When an O atom (neighbours Ga at 1.89 Å (which has 4 O), Zn at 1.94 Å (4 O), In at 2.17 Å (5 O), Zn at 2.21 Å (4 O)) in InGaZnO4 in a low-density amorphous state at 5.24 g/cm³ (melt-quench model no. 1, without defects, 1 eV smearing, energy calibration from the experimental ZnO peak position) is calculated with r2SCAN with a full core hole (remark: not checked against measurements; a learned potential made the glass), the peak photoabsorption cross section in the single-peaked O K-edge spectrum is 1.43 Mb. When a vacuum-separated HfO2 (101) slab containing 12 cation planes and constructed from the non-centrosymmetric orthorhombic structure (space group Pca2_1) (P along [001], double-sided H2O adsorption (3 per face) with 1 H⁺ removed at P+ and re-adsorbed at P−, all per 36 Å² cell) is calculated with r2SCAN+rVV10 (remark: not checked against measurements), the layer-resolved ECoN, cation layer 7 from the positive (P+) polar surface is 6.8, the layer-resolved ECoN, cation layer 8 from the positive (P+) polar surface is 6.8, the layer-resolved ECoN, cation layer 9 from the positive (P+) polar surface is 6.8, the layer-resolved ECoN, cation layer 10 from the positive (P+) polar surface is 6.8, the layer-resolved ECoN, cation layer 11 from the positive (P+) polar surface is 6.9 and the layer-resolved ECoN, cation layer 12 from the positive (P+) polar surface is 6.2. When adsorbed CN on Si-terminated IrSi(011), with lattice axes ordered b < a < c (1.57 nm² surface supercell) is calculated with rev-vdW-DF2 (remark: the surface itself rearranges), the eΦ at an adsorbate coverage of 7.6 per nm² is 7.31 eV, the mean Bader charge per adsorbate at 7.6 per nm² is -0.81 e, the eΦ at an adsorbate coverage of 8.3 per nm² is 7.57 eV, the mean Bader charge per adsorbate at 8.3 per nm² is -0.77 e, the eΦ at an adsorbate coverage of 11.4 per nm² is 9.08 eV and the mean Bader charge per adsorbate at 11.4 per nm² is -0.60 e. We ran PBE0-D3(BJ) on the gas-phase reaction VCl3(OiPr) → VCl3 + OiPr (remark: not checked against measurements) and found that its bond dissociation enthalpy (BDE) at 298 K is 314.1 kJ mol⁻¹ and its entropy of reaction at 298 K and 1 bar is 182 J/(mol K). We ran r2SCAN+rVV10 on the band of the torsion of CH3 bonded to Si (2 modes per cell) at the reacting site after the step O-H* + SiMe3(NMe2) → O-SiMe3* + HNMe2 on (0001) face of 4H-SiC with each surface silicon capped by a single OH group (1.0 nm² supercell) (remark: an idealized termination; the product may have lower forms; less sure, as it couples to atoms that were held) and found that its ω_harm (lowest mode of the band) is 312 cm⁻¹ and its maximum harmonic wavenumber among the band's modes is 324 cm⁻¹. We ran r2SCAN with semicore states on an In atom (bonded to 5 O at 2.04 to 2.24 Å) in amorphous In-Ga-Zn oxide (In:Ga:Zn = 4:2:3) (defect-free, quenched sample 6) (remark: such values missed their lab check, which had only other elements; a learned potential made the glass; the sign means little, as η is near 1) and found that its ¹¹⁵In NMR quadrupolar coupling parameter C_Q is 270 MHz. We ran a mean-field microkinetic model on r2SCAN+rVV10//rev-vdW-DF2 (worse than guessing on published processes) on thermal ALD of NbSi2 on Si-terminated NbSi2(10-12) using NbBr5 and then SiH3CH3 (doses: 10 Pa for 2 s then 100 Pa for 10 s, with 5 s purges) (remark: this model missed its lab check; some by-products' volatility is assumed; saturation is unsure, as dense layers rebuild the surface; etching; that may be false, as this functional puts deposition too far uphill; the amount may depend on the film's assumed reach) and found that its net GPC (Nb, 300 °C) is -5.0 atoms/nm² and its net GPC (Si, 300 °C) is -10 atoms/nm². When the gas-phase dissociative ionization e⁻ + Sn(NEtMe)4 → Sn(NEtMe)3 + NEtMe⁺ (rearranged) + 2 e⁻ is calculated with r2SCAN-D4//ωB97X-D3(BJ) (remark: not checked against measurements), the thermodynamic threshold energy at 0 K is 7.30 eV.